Ru(cymene)(tmm) adsorbed on Ru(0001) precovered with 1.9 tmm per nm², 1.59 nm² cell, cymene: p-cymene, tmm: trimethylenemethane; rev-vdW-DF2 (remark: this method missed its lab check on clean surfaces); energy of adsorption (negative = exothermic): -0.99 eV